* Co(0001)-(1×1)-H with H in fcc sites, reaction HfCl4 → HfCl3* + Cl*, lateral cell area: 0.84 nm²: r²SCAN+rVV10 Hf-Cl distance at the transition state (a bond that the reaction breaks) 3.28 Å, lower bound on the transition state's imaginary frequency 25 cm-1, zero-point correction to the transition-state energy (relative to the separated reactants) 0.02 eV
* rutile O2Ti in P42/mnm, Ag_Ti defect, total spin moment of 0 μB in the +1 charge state and 1 μB in the 0 charge state: DFT (r2SCAN) (remark: the same atoms are lower as another defect; depends on the cell's size; from an extrapolated curve; such barriers missed their lab check, and real ones can be far lower) classical capture barrier from the configuration-coordinate curves (electron capture at charge +1) 0.51 eV
* cyclo[CH2CH2CH2CHCH](ads) on Ir(211): rev-vdW-DF2 zero-point energy change on adsorption -0.02 eV, net Bader charge on the adsorbate -0.07 e, work function change on adsorption (one adsorbate per 1.09 nm²) -0.77 eV, highest harmonic wavenumber of the adsorbate 3046 cm-1
* a-InGaZnO4 obtained at a quenching rate of 270 K ps⁻¹, In atom (bonded to 4 O and 1 H; to 5 O without the defect; 2.06 Å from the defect) at an O vacancy holding one H (charge +1; as H on metal; the missing O was bonded to 2 In and 2 Zn; nearest metals In at 1.9 Å, In at 2.4 Å, Zn at 2.8 Å, Zn at 2.8 Å and Zn at 3.0 Å): LAK on r²SCAN geometries (remark: such values missed their lab check, which had only other elements; a learned potential made the glass) quadrupole coupling C_Q of ¹¹⁵In 219 MHz
* structurally rearranged, initially clean (001) face of monoclinic HfO2 that has adsorbed 5.7 HCl molecules per square nanometer, reaction HCl(g) → HCl(surface, split or whole), lateral cell area of 1.05 nm²: rev-vdW-DF2//r²SCAN+rVV10 (remark: not checked against measurements; a rebuilt layer, which a real surface needn't reach) mean reaction energy (from zero up to this coverage) -1.51 eV, mean reaction energy (from 2.8 per nm² up to this coverage) -1.11 eV
* SiH3(NMe2) adsorbed on bare hexagonal La2O3(0001), molecular adsorbate, areal density 0.83 nm⁻²: r²SCAN+rVV10 net Bader charge on the adsorbate 0.08 e, vacuum level shift on adsorption 0.42 eV
* AlN in P63mc, slip by 1/3[1-100] on (0001), in the glide set, with 10×10²⁰ free electrons per cm³: PBEsol on r²SCAN geometries (remark: not checked against measurements) unstable stacking fault energy (relaxed only along the normal) 2164 mJ/m², fault energy after the whole slip (relaxed only along the normal) -27.5 mJ/m²
* hydroxyl-terminated α-Al2O3(0001) (15.3 μ-OH/nm²), band of the symmetric Si-C stretch of CH3 bonded to Si (mixed with the skeletal bend at Al bonded to six O; one mode per cell) at the reacting site after the step O-H* + SiMe3Cl → O-SiMe3* + HCl, lateral cell size 1.4 nm²: r²SCAN+rVV10 (remark: the product may have lower forms) mean length of the stretching bonds 1.883 Å, Cartesian force constant between the bond's two atoms (along the bond) 13.7 eV/Å²
* perovskite SrTiO3:Y,Ta (1 Y_Ti + 1 Ta_Ti per 8 f.u.), stress-free P1 cell, most stable ordering found, pseudocubic frame with a ≤ b ≤ c, single-domain state at 0 K, strain held fixed: r²SCAN+rVV10 with PBEsol's Born charges and ε∞ (remark: this method missed its lab check; the cell is polar, so this may be a frozen ferroelectric's response; omits the quantum motion that keeps real SrTiO3 non-polar) lowest principal static permittivity 39.3, middle principal static permittivity 79.6, highest principal static permittivity 84.6
* cleavage of the PbI3–I bond in gas-phase PbI4: PBE0-D3(BJ)//ωB97X-D3(BJ) (remark: not checked against measurements) bond dissociation energy at 0 K 1.56 eV
* GaP, migration of the Ge_Ga–V_Ga pair, path: the lowest for long-range travel, charge -2: hybrid DFT (HSE06) (remark: not checked against measurements) lowest principal value of the saddle's elastic dipole less the ground state's orientation average (positive if it expands the crystal) -4.4 eV, middle principal value of the saddle's elastic dipole less the ground state's orientation average (positive if it expands the crystal) -1.9 eV, highest principal value of the saddle's elastic dipole less the ground state's orientation average (positive if it expands the crystal) 5.8 eV
* clean (0001) surface of ruthenium, reaction Hf(MeCp)2Me(OMe) → C14H19HfO* + H* (by C-H scission; Hf(MeCp)2Me(OMe) = methoxo(methyl)bis(methylcyclopentadienyl)hafnium) at a full inhibitor layer of 3-hexyne (bound by hexyne → C6H9* + ½ H2; 3.2 per nm²), less one molecule per cell,, 1.57 nm² periodic slab, gas held at 10 Pa: transition-state theory on r²SCAN+rVV10 (remark: not checked against measurements; assumes that the H is carried off; with estimated vibrations) log10 of the net rate per site in s⁻¹, ignoring competing reactions (150 °C) -5.1, log10 of the net rate per site in s⁻¹, ignoring competing reactions (250 °C) -5.0, log10 of the net rate per site in s⁻¹, ignoring competing reactions (350 °C) -4.8
* otherwise H-terminated Si(001)-(2×1), reaction H* + Br* → HBr(g) (recombinative desorption) at the two atoms of one dimer (Si-H and Ge-Br), 2.36 nm² slab cell: ωB97M-V//r²SCAN+rVV10 (remark: not checked against measurements) reaction energy (to the separated products) 2.78 eV, reaction energy (to the adsorbed products, before desorption) 2.52 eV, desorption energy of the gaseous product 0.26 eV
* 3-atom tin nucleus on the surface of monolayer WSe2, lowest-energy geometry found, no chemical reaction with the support: r²SCAN+rVV10 (remark: this method missed its lab check) binding energy per atom against isolated adatoms (positive if bound) 1.19 eV, energy to detach one atom as an isolated adatom 1.92 eV, binding energy per atom against free atoms (positive if bound) 2.17 eV
* aqueous cleavage of the Si-H bond of Si(OH)-H on an edge of a ten-atom cage cut from silicon and capped with H, as on a (100) face (a cluster model of silicon) by OH⁻, plus 3 explicit H2O, etchant conc. 1 M, proceeding associatively: B3LYP-D4/C-PCM (remark: this method missed its lab check) Gibbs energy rise at 25 °C (between the two points that set ωB97M-V's barrier) 74.2 kJ/mol
* L12 In3Sc, r²SCAN geometry: r²SCAN + SOC mean Fermi velocity 8.63 ×10⁵ m/s